Within SCAN, intermetallic Eu2InAl3 [R-3m] (remark: doubtful) is found to have a density of states within about 0.2 eV of the Fermi energy of 1.207 states/eV per atom and a spin polarization near EF of 60.92 %.
Within GGA-PBEsol, Hg4SeSTe2 [P4/mmm] is found to have a density of states within about 0.2 eV of the Fermi energy of 0.537 states/eV per atom.
SrCuSb (strontium copper antimonide) [P6_3/mmc] (+1% axial strain in the [0001] direction) was studied in r²SCAN (remark: doubtful), where its density of states within about 0.2 eV of the Fermi energy equals 0.049 states/eV per atom.
WMoP2As2 [Cm] (+1% axial strain in the [001] direction) was studied in vdW-DF-cx, where its density of states within about 0.2 eV of the Fermi energy equals 0.198 states/eV per atom, its strain-induced change in total energy equals 1.136 meV per atom and its axial stress under uniaxial loading (tensile positive) equals 2.087 GPa.
Ga4Te (gallium telluride) [P-42_1c] was studied in r²SCAN, where its density of states within about 0.2 eV of the Fermi energy equals 0.417 states/eV per atom.
VMnO4 (vanadium manganese oxide) [Cmmm] was studied in GGA-PBEsol, where its density of states within about 0.2 eV of the Fermi energy equals 0.487 states/eV per atom, its spin polarization near EF equals -28.31 % and its maximum site-projected spin moment equals 2.581 μ_B.
Within LDA, Cd5SeTe4 [C2/m] is found to have a density of states within about 0.2 eV of the Fermi energy of 0.339 states/eV per atom.
Ta2NbC3 [I4/mmm] was studied in LDA, where its density of states within about 0.2 eV of the Fermi energy equals 0.283 states/eV per atom.
Within LDA, AgInSe2 [R-3m] (+0.8% uniaxial strain along [1-100]) is found to have a density of states within about 0.2 eV of the Fermi energy of 0.376 states/eV per atom and an average Fermi velocity of 4.917 10⁵ m/s.
Ca2CuFeO4 (calcium copper iron oxide) [P4/mmm] was studied in RPBE, where its density of states within about 0.2 eV of the Fermi energy equals 0.334 states/eV per atom, its spin polarization near EF equals -55.43 % and its maximum site-projected spin moment equals 2.964 μ_B.
Within LDA, Cr3AlN (chromium aluminum nitride) [Pm-3m] is found to have a density of states within about 0.2 eV of the Fermi energy of 1.031 states/eV per atom, an arithmetic mean of the Voigt and Reuss shear moduli of 125.8 GPa, a Hill-averaged Young's modulus of 328.1 GPa, an elastic constant C11 of 544.6 GPa, an elastic constant C12 of 146.7 GPa and an elastic constant C44 of 91.75 GPa.
FeCoNi2 [Pmm2] (+1% uniaxial strain along [001], other dimensions held) was studied in GGA-PBE, where its density of states within about 0.2 eV of the Fermi energy equals 1.031 states/eV per atom, its average Fermi velocity equals 2.627 10⁵ m/s, its spin polarization near EF equals -70.31 %, its maximum site-projected spin moment equals 2.792 μ_B, its strain-induced change in total energy equals 1.097 meV per atom and its axial stress under uniaxial loading (tensile positive) equals 3.196 GPa.
Within GGA-PBE, intermetallic Ce4AuZnCu2 [Pmmm] (constrained to the Ce4AuCdCu2 lattice) is found to have a density of states within about 0.2 eV of the Fermi energy of 2.527 states/eV per atom, a spin polarization near EF of 39.81 % and a maximum site-projected spin moment of 0.428 μ_B.
Within GGA-PBEsol, Sn3Ge5 [Pm] is found to have a density of states within about 0.2 eV of the Fermi energy of 0.120 states/eV per atom.
Zr3NiSi4 [Pm] (on the lattice of Ti3NiSi4) was studied in AM05, where its density of states within about 0.2 eV of the Fermi energy equals 0.474 states/eV per atom.
PbGe (lead germanide) [R-3m] was studied in LDA (VWN), where its density of states within about 0.2 eV of the Fermi energy equals 0.572 states/eV per atom and its average Fermi velocity equals 7.256 10⁵ m/s.
Co2PI [P-6m2] was studied in PW91, where its density of states within about 0.2 eV of the Fermi energy equals 0.862 states/eV per atom and its average Fermi velocity equals 2.764 10⁵ m/s.
SnGe [I-4m2] was studied in GGA-PBE, where its density of states within about 0.2 eV of the Fermi energy equals 0.456 states/eV per atom.
Within SCAN, rock-salt SnAs [Fm-3m] is found to have a density of states within about 0.2 eV of the Fermi energy of 0.317 states/eV per atom and an average Fermi velocity of 15.04 10⁵ m/s.
HfTi2NbSi4 (hafnium titanium niobium silicide) [Pmmm] was studied in r²SCAN, where its density of states within about 0.2 eV of the Fermi energy equals 0.539 states/eV per atom.
intermetallic BaEuAl8 [Cmmm] was studied in GGA-PBE (remark: doubtful), where its density of states within about 0.2 eV of the Fermi energy equals 0.363 states/eV per atom and its spin polarization near EF equals 26.13 %.
InBNP [Pmm2] was studied in vdW-DF-C09, where its density of states within about 0.2 eV of the Fermi energy equals 0.299 states/eV per atom.
TaMoC2 [R-3m] (at 9 GPa) was studied in WC, where its density of states within about 0.2 eV of the Fermi energy equals 0.432 states/eV per atom and its average Fermi velocity equals 5.851 10⁵ m/s.
A 2D sheet of HfTe2 (hafnium telluride) was studied in GGA-PBE, where its density of states within about 0.2 eV of the Fermi energy equals 0.238 states/eV per atom and its average in-plane Young's modulus Y2D equals 43.61 N/m.
Within LDA, 1T-PdTe2 is found to have a density of states within about 0.2 eV of the Fermi energy of 0.508 states/eV per atom.
Ga3AlN2P2 [P3m1] (biaxially strained by -2% in the (11-20) plane) was studied in GGA-PBEsol, where its density of states within about 0.2 eV of the Fermi energy equals 0.070 states/eV per atom, its strain-induced change in total energy equals 8.691 meV per atom and its ⟨σ∥⟩ (tension positive) equals -4.595 GPa.
Rh3Si2 [P-3m1] (-1.5% biaxial strain in the (10-10) plane) was studied in GGA-PBE, where its density of states within about 0.2 eV of the Fermi energy equals 0.235 states/eV per atom.
Within GGA-PBE, AgInTe2 (silver indium telluride) [R3m] is found to have a density of states within about 0.2 eV of the Fermi energy of 0.473 states/eV per atom and an average Fermi velocity of 6.143 10⁵ m/s.
TiTa3NbC5 (titanium tantalum niobium carbide) [R3m] (biaxially strained by +2.25% in the (10-10) plane) was studied in GGA-PBEsol, where its density of states within about 0.2 eV of the Fermi energy equals 0.321 states/eV per atom.
Within GGA-PBEsol, intermetallic Mg2PdZn [P4/mmm] (+1% axial strain in the [001] direction) is found to have a density of states within about 0.2 eV of the Fermi energy of 0.307 states/eV per atom.
Within GGA-PBEsol, CuS (copper sulfide) [C2/c] is found to have a density of states within about 0.2 eV of the Fermi energy of 0.371 states/eV per atom and a ΔE (vs. P42/mmc phase) of -18.48 meV per atom.
intermetallic IrAgCdSn [P2_1] (biaxially strained by -1.6% in the (100) plane) was studied in GGA-PBE, where its density of states within about 0.2 eV of the Fermi energy equals 0.263 states/eV per atom, its strain-induced change in total energy equals 5.009 meV per atom and its ⟨σ∥⟩ (tension positive) equals -2.559 GPa.